| formula | system | method | remark | molecular desorption activation energy from the local Arrhenius slope at 400 °C [eV] | log10(k<sub>des</sub>/s⁻¹) for molecular desorption at 250 °C | log10(k<sub>des</sub>/s⁻¹) for molecular desorption at 400 °C | log10(k<sub>des</sub>/s⁻¹) for molecular desorption at 550 °C |
|---|---|---|---|---|---|---|---|
| a-HfO<sub>2</sub> (6.7 OH/nm²) | MoCl5 adsorbed on a full inhibitor layer of trimethoxy(propyl)silane (bound by Si(nPr)(OMe)3 + H* → SiC5H13O2* + CH4O; 2.5 per nm²), 1.19 nm² surface unit cell | transition-state theory on optB88-vdW//r²SCAN+rVV10 | not checked against measurements; one patch of a glass that a learned potential made; with estimated vibrations | 0.68 | 9.9 | 11.4 | 12.3 |